{"compound": "α-quartz silicon(IV) oxide", "system": "silicon monovacancy neighboring an interstitial hydrogen atom (V_Si–H_i), charge -2, spin 1/2, about C1 symmetry, nucleus: H with 1 O at 1.07 Å, part of the defect, 2.52 Å from the atom with the most spin", "method": "DD-PBE0 on HSE06 geometries", "isotropic ¹H hyperfine coupling a [MHz]": 0.18, "axial ¹H hyperfine coupling b (A∥ = a + 2b) [MHz]": 5.05, "net spin on the atom (in its Voronoi cell) [electrons]": 0.003}
{"compound": "H at an interstitial site in the Σ3(111)[1-10] symmetric tilt grain boundary of bcc Mo", "system": "GB coverage: 1 H/(0.17 nm²), loading: tension along the GB normal, T: 0 K, lateral lattice: fixed, bicrystal: 30 sites, min. width: 4.5 Å, GB spacing: 14 Å, strain reference: clean bicrystal length", "method": "DFT (r2SCAN)", "distance between the H-Mo neighbours that the load stretches most (at the highest stress) [Å]": 2.80, "radius of the largest void, to the nearest nucleus (at the highest stress) [Å]": 2.1, "largest lateral slip between neighbouring atoms (at the highest stress) [Å]": 0.3}
{"compound": "near-interface Si dangling bond with two C and one N back-bonds at nitrided SiO2 on 4H-SiC(11-20)", "system": "0.6 Å into the 4H-SiC from interface 2, total charge 0, reaction: Si-H + H′2 → Si-H′ + HH′", "method": "r²SCAN+rVV10", "remark": "one path at one site in one model; the same calculation in HSE06 missed its lab check", "forward barrier [eV]": 2.04, "reverse barrier [eV]": 2.61, "reaction energy (final less initial state) [eV]": -0.57}
{"compound": "HfO2", "space_group": "Pca21", "system": "C on O's site next to interstitial H, charge -1, at a 4-fold site of O, C1 symmetry, local vibrational mode: the highest of 3, mainly a stretch of C-H", "method": "DFT (r2SCAN)", "harmonic wavenumber [cm-1]": 2983, "harmonic wavenumber (D in place of the defect's H) [cm-1]": 2193, "harmonic wavenumber (¹³C in place of ¹²C at the defect's C) [cm-1]": 2975}
{"compound": "Al", "space_group": "Fm-3m", "system": "Zr on Al's site at the intrinsic stacking fault on (111), relative to its site in the bulk", "method": "RPBE on rescaled r²SCAN geometries (VASP)", "remark": "not checked against measurements; the reference site may not be converged", "site energy (1.2 Å from the fault's middle, in hexagonal stacking) [eV]": -0.163, "site energy (3.5 Å from the fault's middle, in cubic stacking) [eV]": -0.064}
{"compound": "amorphous TiO2 with 4.1 OH/nm²", "system": "reaction C5H13O3Si* + H2 → C5H14O3Si + H* at a full inhibitor layer of trimethoxy(propyl)silane (bound by Si(nPr)(OMe)3 + H* → SiC5H13O2* + CH4O; 2.0 per nm²), supercell area 1.46 nm², p_gas = 10 Pa", "method": "transition-state theory on ωB97M-V//r²SCAN+rVV10", "remark": "r2SCAN+rVV10 missed its lab check on layers' densities and losses; one patch of a glass that a learned potential made; with estimated vibrations", "Arrhenius activation energy of the reaction from the adsorbed state (250 °C) [eV]": 1.98, "log10 of the rate constant of the reaction from the adsorbed state in s⁻¹ (250 °C)": -7.8, "log10 of the reverse rate constant in s⁻¹ (250 °C)": 11.6, "Arrhenius activation energy of desorption of the gaseous product (250 °C) [eV]": 0.98, "log10 of the rate constant of desorption of the gaseous product in s⁻¹ (250 °C)": 12.3, "log10 of the reaction probability per collision (250 °C)": -21.7}
{"compound": "one Cr atom on free-standing monolayer h-BN with a single B vacancy", "method": "rev-vdW-DF2 on r²SCAN+rVV10 geometries", "remark": "the same calculation in r2SCAN+rVV10 missed its lab check", "binding energy (at its deepest site, against the free atom, positive if bound) [eV]": 9.37, "energy relative to the free atom (at the transition state for passing through) [eV]": -7.94, "energy relative to an adatom on the pristine sheet (at its deepest site) [eV]": -9.13, "energy relative to an adatom on the pristine sheet (at the transition state for passing through) [eV]": -7.69}
{"compound": "TiN (100), bare", "system": "reaction Mo(NMe2)4 → C8H23MoN4* + H* (by C-H scission, on the surface's metal atoms; Mo(NMe2)4 = tetrakis(dimethylamido)molybdenum), 1.16 nm² surface unit cell", "method": "rev-vdW-DF2//r²SCAN+rVV10", "remark": "not checked against measurements; other bonds change too", "reaction energy (from the separated reactants to the adsorbed products) [eV]": -3.09}
{"compound": "Si at the Σ3 (112)[1-10] symmetric tilt grain boundary in bcc W", "system": "substituting on the most compressed W site, one solute atom per 0.74 nm²", "method": "DFT (r2SCAN)", "remark": "this method missed its lab check", "segregation energy from a substitutional site in bulk W (negative if bound) [eV]": 0.04}
{"compound": "polar orthorhombic (Pca21) Hf0.5Zr0.5O2 with Sm on 18.8% of the cation sites and compensating vacancies on 4.69% of the O sites", "system": "stress-free, one quasi-random Hf13Zr13Sm6O61 cell", "method": "r²SCAN+rVV10", "remark": "not checked against measurements; the polar phase is strongly distorted; a more distorted form of the stress-free polar phase is lower", "Hill bulk modulus [GPa]": 195, "Hill shear modulus [GPa]": 81}
{"compound": "Au on Ta's site in amorphous Ta50N32O18", "system": "mean over sites", "method": "DFT (r2SCAN)", "remark": "not checked against measurements; a learned potential made the glass; some hops differ from the host atom's; only 2 sites gave a value; sites were chosen for an easy hop of the host's atom", "binding energy to a neighbouring Ta vacancy (positive if they attract) [eV]": -0.22}
{"compound": "cubic cerium(IV) oxide", "system": "interstitial carbon atom (C_i)", "method": "DD-RSH-CAM", "remark": "a lower state may be missing; this method missed its lab check on levels", "emission width at 300 K (hole capture at charge +3) [eV]": 0.75}